Calculated properties

Ta occupying Al sites at a symmetric tilt boundary in CsCl-type RuAl (Σ = 5, boundary plane (310), tilt axis [001]) (1.18 solute atoms per nm²) was studied in RPBE (remark: not checked against measurements; the solute's site lies off the boundary plane), where its segregation energy relative to the equivalent site in bulk RuAl (negative if bound), most stable site equals 0.28 eV.